Simulation summary

- NiAs-type PtSb in P63/mmc, (11-20) surface, 8.5 Å film: GGA-PBE electron work function 4.63 eV
- PbSnSSe in P3m1, (11-20) surface, 6.2 Å film: GGA-PBEsol average nearest-neighbor distance ⟨d_NN⟩ 2.621 angstrom, geometric slab thickness excluding atomic radii 3.937 angstrom, minimum interatomic distance 2.533 angstrom
- RuPdZnPb in P4mm, (110) surface, 6.8 Å film: r²SCAN+SOC electron work function 4.39 eV
- CdI2-type HfSe2, 2D sheet, 1 layer: PBE+D3(BJ) CBM effective mass 0.31 m0
- ordered AlAs0.25P0.75 in P-43m: LAK hole effective mass m_h* harmonically averaged over directions 0.357 m0, maximum zone-centre vibrational frequency of the computational cell 435.1 cm⁻¹, E_mix (ref. AlAs and AlP, both F-43m) 7.805 meV atom⁻¹
- NbW3S7Se in P3m1: GFN1-xTB (tight binding) density of states within about 0.4 eV of the Fermi energy 0.268 states/eV per atom
- WC-type TaC, (11-20) surface, 9.2 Å film: GGA-PBE electron work function 4.12 eV; vs expt.: TaC (Fm-3m): work function = 3.8 eV
- Sr2ZrSnO6 in I4/m, (100) surface, 5.8 Å film: GGA-PBE electron affinity (EA) 2.42 eV
- BN in P-6m2, C_N (site 2 of 2), 7.14% C: rev-vdW-DF2 net spin magnetisation per cell 0.916 μ_B, largest atomic spin magnetic moment 0.258 μ_B
- HfTi2NbN4 in Pmm2: GGA-PBE cell parameter a 3.081 angstrom, lattice parameter b 4.390 angstrom, unit cell dimension c 6.196 angstrom
- Re2MoO9 in Cmmm: GGA-PBE cell parameter a 7.374 angstrom, lattice parameter b 12.85 angstrom, unit cell dimension c 3.788 angstrom
- In3As2Sb in P3m1: GGA-PBEsol cell parameter a 4.399 angstrom, unit cell dimension c 21.71 angstrom
- NbS in P-6m2, (11-20) surface, 8.2 Å film: WC density of states within about 0.2 eV of the Fermi energy 0.841 states/eV per atom
- Ti2GaAs3 in P-6m2: r²SCAN cell parameter a 3.621 angstrom, unit cell dimension c 10.27 angstrom
- TaTiC2 in P4/mmm: GGA-PBEsol cell parameter a 3.101 angstrom, unit cell dimension c 4.360 angstrom, crystallographic density D_x 10.01 g/cm3, average nearest-neighbor distance ⟨d_NN⟩ 2.180 angstrom, minimum interatomic distance 2.180 angstrom
- Hf2ZrTiN4 in Pmm2, V_Hf⁰ (site 1 of 2), 32-atom cell: GGA-PBE mean outward relaxation of the nearest neighbours around the defect 0.087 angstrom, largest displacement of a host atom 0.101 angstrom
- ordered W0.5Mo0.5S2 in Cm, 2D sheet, 1 layer: PBE+D3(BJ) ΔH_f -0.90 eV atom⁻¹
- HfSiC2 in P3m1, (11-20) surface, 5.0 Å film: HSE03 electron work function 3.72 eV
- SnHgSeTe in Pm, Ga substituting for Hg (next to 1 Se and 5 Te), under -1.6% of biaxial strain in the (100) plane ({100} on the underlying tetragonal axes), 1 in 8: PET-OMat-S (machine-learned potential) (remark: doubtful: it includes the strain energy of another functional's geometry) energy of substitution -0.41 eV
- In6Te2Se3S in Cm: revPBE+D3(BJ) (remark: doubtful: it includes the strain energy of another functional's geometry) ΔH_f -0.45 eV atom⁻¹
- LiAuS in Fddd, neutral Li vacancy, 24-atom cell: GGA-PBE mean outward relaxation of the nearest neighbours around the defect 0.098 angstrom, largest displacement of a host atom 0.201 angstrom
- Janus SnSSe, 2D sheet, 3 layers: PBE+D3(BJ) (remark: doubtful) electron affinity (EA) 5.71 eV
- SnCdTe2 in R-3m: GGA-PBEsol cell volume per atom 28.9 Å3/atom
- BiSb3Se2Te4 in Cm: PBE+D3(BJ) cell parameter a 19.91 angstrom, lattice parameter b 4.224 angstrom, unit cell dimension c 7.290 angstrom, crystallographic density D_x 6.798 g/cm3, average nearest-neighbor distance ⟨d_NN⟩ 2.902 angstrom, interaxial angle β in the conventional cell 98.08 °
- Zn2GaAl3O8 in R-3m, N_O (next to 2 Al, 1 Ga and 1 Zn), 1 in 16: GGA-PBEsol energy of substitution 5.28 eV
- wurtzite CdO, (11-20) surface, 7.3 Å film: DFT-LDA (remark: doubtful: it includes the strain energy of another functional's geometry) surface energy per unit area 0.96 J m-2; vs expt.: CdO (Fm-3m): mean surface energy = 0.5 J/m² (rough surface enthalpy from heat of dissolution of powder, heat of solution calorimetry)
- ordered Mg0.5Zn0.5O in P-4m2, N_O, 1 in 16: SevenNet-0 (machine-learned potential) energy of substitution 4.79 eV
- CdSn2Te3 in P-3m1, (10-10) surface, 11.6 Å film: GGA-PBE average nearest-neighbor distance ⟨d_NN⟩ 2.979 angstrom, geometric slab thickness excluding atomic radii 10.28 angstrom, minimum interatomic distance 2.854 angstrom
- In2AlN3 in Imm2, neutral N vacancy (next to 1 Al), 30-atom cell: GGA-PBEsol largest displacement of a host atom 0.210 angstrom
- ordered In0.5Al0.5N in P3m1, under +1.5% of biaxial strain in the (0001) plane (on the ordered crystal's own axes): GGA-PBE cell parameter a 3.386 angstrom, unit cell dimension c 5.454 angstrom
- GaAl4As4Sb in R3m, (11-20) surface, 8.3 Å film: PET-MAD-S 1.6 (machine-learned potential) surface energy per unit area 0.72 J m-2
- In2GaB3N3P3 in P31m: PET-OMat-S+D3(BJ) (machine-learned potential) ΔH_f -0.31 eV atom⁻¹